Simulation summary

Within MACE-MPA-0 (machine-learned potential), PRhSr [P6̄m2, No. 187] is found to have a Hill shear modulus of 32.56 GPa, an isotropic Young's modulus in the Voigt–Reuss–Hill (VRH) scheme of 86.99 GPa, a single-crystal elastic constant C11 of 149.5 GPa, a single-crystal elastic constant C12 of 101.4 GPa, a single-crystal elastic constant C13 of 41.77 GPa and a single-crystal elastic constant C33 of 139.3 GPa.